Simulation summary

## monoclinic ThAl₂Ba₃O₈ (space group P2₁/c, #14)
DFT-r2SCAN results
magnetization M: 0.0 μB per atom

## tetragonal ordered ScIn₀.₅Al₂.₅ (space group P4/mmm, #123)
DFT-r2SCAN results
magnetization M: 0.0 μB per atom

## tetragonal LiNaTe (space group P4/nmm, #129), carriers: electrons, per-atom: 0.1
DFT-r2SCAN results
r2SCAN superconducting T_c for n-type doping of 0.1 electrons/atom: 5.0 K
anisotropic T_c at a doping of 0.1 electrons per atom (r2SCAN): 5.5 K
r2SCAN electron-phonon coupling constant λ at a doping of 0.1 electrons per atom: 0.75
logarithmic moment ω_log of the r2SCAN Eliashberg spectral function at a doping level of 0.1 e⁻/atom: 11.9 meV

## hexagonal Au₂Ag₃K(202̄1) surface (space group P6/mmm, #191)
DFT-r2SCAN results
vacuum work function: 3.5 eV

## α-GdB₃O₆
DFT-r2SCAN results
formation energy from the elements: -2.9 eV atom⁻¹

## cubic AuRbGe₂Cl₆ (space group Pa3̄, #205)
DFT-r2SCAN results
magnetization M: 0.0 μB per atom

## tetragonal Nb₂Fe₂Pb₃BaO₁₂ (space group P4₂nm, #102)
r2SCAN+U results
energy of the lowest non-ferromagnetic order relative to the ferromagnetic state: -13 meV per magnetic atom

## Ga3Ge2As2 (space group Cm)
DFT-PBEsol results
bulk modulus K: 64 GPa

## orthorhombic Pt₃ZnO₇ (space group Pnma, #62)
r2SCAN+U results
calculated smallest direct gap: 1.45 eV

## orthorhombic Pt₄Ba₃As₄(017) surface (space group Immm, #71)
DFT-r2SCAN results
surface energy σ: 0.6 J/m^2

## triclinic ordered Ga₀.₇₅Al₁.₂₅O₃ (space group P1, #1), temperature: 300
DFT-r2SCAN results
lattice contribution to the thermal conductivity at 300 K, maximized over direction (Boltzmann equation, r2SCAN functional): 24.80 W/(m·K)
κ_L (avg., isotopically pure, 300 K, r2SCAN-BTE): 20.88 W/(m·K)
τ_4ph⁻¹/τ_tot⁻¹ for heat-carrying modes (r2SCAN-BTE, T = 300 K): 2.5 %
mean free path above which phonons carry half of the heat at 300 K (Boltzmann transport, r²SCAN): 105.5 nm
aa component of the lattice thermal conductivity tensor at 300 K (BTE with r2SCAN force constants): 17.48 W/(m·K)
lattice thermal cond. κ_latt ∥ b (T = 300 K, r2SCAN, Boltzmann eq.): 24.79 W/(m·K)

## trigonal GaBi₂AsTe₆ (space group P3m1, #156)
DFT-HSE06 results
remark: without spin-orbit coupling
calculated E_g: 0.6 eV